Computed values

Q: What does a mean-field microkinetic model on optB88-vdW//rev-vdW-DF2 (worse than guessing on published processes) give for Cu(111) substrate under thermal ALD of Cu (Cu(hfac)(cod) dose, then Al(CH3)3) (doses: 10 Pa for 2 s then 100 Pa for 10 s, with 5 s purges, cod: 1,5-cyclooctadiene, hfac: hexafluoroacetylacetonate) (remark: this model missed its lab check; the precursor already loosens a ligand as it lands; the model has no sink for the precursor's carbon, so any that stays limits growth; self-limited growth, with solid C favoured; growth that counts as self-limited may still rise with the dose)?
A: The net Cu loading per cycle at T = 200 °C is 0.68 atoms/nm² and the net Cu loading per cycle at T = 300 °C is 2.9 atoms/nm².